Computed values

rutile GeO2, interstitial Ag atom / DD-RSH-CAM (remark: a lower state may be missing; less sure for a partly filled d or f shell; the host's gap may be too wide; this method missed its lab check) / transition level above valence band (+3/+2) 1.31 eV / transition level below conduction band (+3/+2) 3.89 eV / transition level above valence band (+2/+1) 2.67 eV / transition level below conduction band (+2/+1) 2.52 eV
GaN, F–Ge defect pair (F_N–Ge_Ga), total magnetic moment 1 μB for q = +2 and 0 μB for q = +1 / hybrid DFT (HSE06) (remark: one charge is never the lowest (negative U); the pair isn't bound at some charges) / transition level above valence band (+2/+1) 1.42 eV / transition level below conduction band (+2/+1) 1.80 eV
MgZn3Se4 (space group P-43m), Ru on Mg's site, an ordered alloy / hybrid DFT (HSE06) (remark: less sure for a partly filled d or f shell; the host's gap may be too narrow) / transition level above valence band (+2/+1) 0.57 eV / transition level below conduction band (+2/+1) 2.07 eV / transition level above valence band (+1/0) 0.98 eV / transition level below conduction band (+1/0) 1.66 eV / transition level above valence band (0/-1) 1.98 eV / transition level below conduction band (0/-1) 0.66 eV
rhombohedral Bi2Se3 (space group R-3m), Zn on Bi's site / DD-RSH-CAM + a hydrogenic model with r2SCAN's band mass (remark: spin-orbit coupling matters here, and is left out; this method missed its lab check) / transition level above valence band (0/-1) 0.00 eV / transition level below conduction band (0/-1) 0.75 eV